| formula | symmetry | system | functional | remark | result |
|---|---|---|---|---|---|
| W2MoN3 | P-6m2 | carbon-for-nitrogen substitution (C(N)) (next to 6 W), +2% biaxial strain in the (0001) plane, 1/12 doping | DFT-r2SCAN | - | electronic DOS in a window of about ±0.4 eV centered on the Fermi energy 0.341 states/eV per atom |
| α-tin(II) oxide | P4/nmm | atomically thin sheet, 3-layer | rev-vdW-DF2 | - | cleaving energy 0.4 J/m² |
| LaTi3Si4 | Pm | - | DFT-PBE | - | heat of formation -0.5 eV/atom |
| ordered In1.5Ga0.5O3 | R3 | - | HSE06@PBE | - | computed band gap E_g 2.6 eV |
| WO3 (tungstia) | Cmcm | fluorine-for-oxygen substitution (F(O)) (next to 2 W), doped with 8.33% fluorine | DFT-PBE | - | lattice parameter a 5.398 Å; lattice parameter b 5.398 Å; c 7.834 Å; average of the 2 shortest interatomic distances from the doping site 2.126 Å; volumetric strain based on volume per atom -0.776 % |
| ordered Sn0.6Si0.2Ge0.2 | Pm | - | SCAN | - | heat of formation 0.1 eV/atom |
| rosiaite-type strontium metaantimonate | - | neutral vacant antimony site (Va(Sb)), 27-atom supercell, elemental reference states | MACE-MPA-0 (machine-learned potential) | - | E_form 13.4 eV |
| B6PN5 | P31m | - | DFT-PBEsol | - | electron effective mass m* 0.40 m₀ |
| ordered In0.5Ga0.5P | Cm | - | DFT-r2SCAN | - | lattice parameter a 13.50 Å; lattice parameter b 3.987 Å; c 11.44 Å; ρ 4.439 g/cm3; average nearest-neighbor distance 2.339 Å; conventional unit cell angle β 116.0 deg |
| TiNiSi | F-43m | - | MACE-MPA-0+D3(BJ) (machine-learned potential) | without LO-TO splitting | highest Γ-point phonon frequency 336 1/cm |
| NbReS4 | - | tantalum-for-niobium substitution (Ta(Nb)) in a sheet, doped with 25% tantalum | HSE06@PBE | - | computed largest gap near E_F 1.899 eV; computed HOMO-LUMO gap 1.899 eV |
| RuIr | P-6m2 | (11-20) facet, thickness t = 9.5 Å | DFT-PBEsol | - | electronic DOS in a window of about ±0.2 eV centered on the Fermi energy 1.372 states/eV per atom |